Calculated properties

[detailed balance with unit sticking on rev-vdW-DF2] MoO2Br2 on Si-terminated Mo5Si3(110) (remark: this method missed its lab check on binding energies): log10 of the desorption rate constant in s⁻¹ (200 °C) = -11.6, log10 of the desorption rate constant in s⁻¹ (300 °C) = -6.2, log10 of the desorption rate constant in s⁻¹ (400 °C) = -2.5
[detailed balance with unit sticking on optB88-vdW//rev-vdW-DF2] AlCl2I adsorbed on Al/Cu-terminated η2-CuAl(001) (axes b < c < a) (remark: the same calculation in rev-vdW-DF2 missed its lab check on binding energies): log10 of the desorption rate constant in s⁻¹ (200 °C) = -7.2, log10 of the desorption rate constant in s⁻¹ (300 °C) = -2.9, log10 of the desorption rate constant in s⁻¹ (400 °C) = 0.0
[detailed balance with unit sticking on rev-vdW-DF2] Al(N(CH3)2)3(ads) on RhAl(110) terminated by a mixed Al/Rh layer (remark: this method missed its lab check on binding energies): log10 of the desorption rate constant in s⁻¹ (400 °C) = -0.7
[detailed balance with unit sticking on r2SCAN+rVV10//rev-vdW-DF2] N2H4 adsorbed on Rh(100) (remark: the same calculation in rev-vdW-DF2 missed its lab check on binding energies): log10 of the desorption rate constant in s⁻¹ (200 °C) = -2.2, log10 of the desorption rate constant in s⁻¹ (300 °C) = 1.1, log10 of the desorption rate constant in s⁻¹ (400 °C) = 3.4
[detailed balance with unit sticking on optB88-vdW//rev-vdW-DF2] CH3CHNCH3 on Al-terminated NiAl(100) (remark: the same calculation in rev-vdW-DF2 missed its lab check on binding energies): log10 of the desorption rate constant in s⁻¹ (200 °C) = -8.3, log10 of the desorption rate constant in s⁻¹ (300 °C) = -3.7, log10 of the desorption rate constant in s⁻¹ (400 °C) = -0.5
[detailed balance with unit sticking on RPBE//rev-vdW-DF2] Cu(dmap)2 adsorbed on Al/Cu-terminated θ-CuAl2(101), dmap: 1-dimethylamino-2-propoxide (remark: the same calculation in rev-vdW-DF2 missed its lab check on binding energies; a bond is so stretched that an adsorbate may be little more than its pieces; some starts fell apart, so it may be short-lived): log10 of the desorption rate constant in s⁻¹ (200 °C) = -6.1, log10 of the desorption rate constant in s⁻¹ (300 °C) = -1.9, log10 of the desorption rate constant in s⁻¹ (400 °C) = 1.0
[detailed balance with unit sticking on RPBE//rev-vdW-DF2] CH2CCH2 adsorbed on HfN(100) exposing both Hf and N atoms (remark: the same calculation in rev-vdW-DF2 missed its lab check on binding energies): log10 of the desorption rate constant in s⁻¹ (200 °C) = 4.3, log10 of the desorption rate constant in s⁻¹ (300 °C) = 6.6, log10 of the desorption rate constant in s⁻¹ (400 °C) = 8.1
[detailed balance with unit sticking on r2SCAN+rVV10//rev-vdW-DF2] Al(CH3CH(CH2)CH3)F2 adsorbed on Al/Ru-terminated RuAl(110) (remark: the same calculation in rev-vdW-DF2 missed its lab check on binding energies; the slab's lower magnetic state isn't used): log10 of the desorption rate constant in s⁻¹ (200 °C) = -5.6, log10 of the desorption rate constant in s⁻¹ (300 °C) = -1.5, log10 of the desorption rate constant in s⁻¹ (400 °C) = 1.3
[detailed balance with unit sticking on optB88-vdW//rev-vdW-DF2] CH3N(CH3)CH2CH2NCH2 on Al-terminated Ni2Al3(10-11) (remark: the same calculation in rev-vdW-DF2 missed its lab check on binding energies): log10 of the desorption rate constant in s⁻¹ (200 °C) = -13.6, log10 of the desorption rate constant in s⁻¹ (300 °C) = -7.7, log10 of the desorption rate constant in s⁻¹ (400 °C) = -3.6
[detailed balance with unit sticking on rev-vdW-DF2] SiF2 adsorbed on the Ir (100) facet (remark: this method missed its lab check on binding energies): log10 of the desorption rate constant in s⁻¹ (200 °C) = -18.0, log10 of the desorption rate constant in s⁻¹ (300 °C) = -11.9, log10 of the desorption rate constant in s⁻¹ (400 °C) = -7.7
[detailed balance with unit sticking on RPBE//rev-vdW-DF2] CH3CCH adsorbed on Al-terminated D023-ZrAl3(110) (remark: the same calculation in rev-vdW-DF2 missed its lab check on binding energies): log10 of the desorption rate constant in s⁻¹ (200 °C) = 2.0, log10 of the desorption rate constant in s⁻¹ (300 °C) = 4.6, log10 of the desorption rate constant in s⁻¹ (400 °C) = 6.5
[detailed balance with unit sticking on optB88-vdW//rev-vdW-DF2] Ni(PF3)4 adsorbed on Ni-terminated δ-Ni2Si(100) (axes b < a < c) (remark: the same calculation in rev-vdW-DF2 missed its lab check on binding energies; some starts fell apart, so it may be short-lived): log10 of the desorption rate constant in s⁻¹ (200 °C) = 9.4, log10 of the desorption rate constant in s⁻¹ (300 °C) = 10.7, log10 of the desorption rate constant in s⁻¹ (400 °C) = 11.6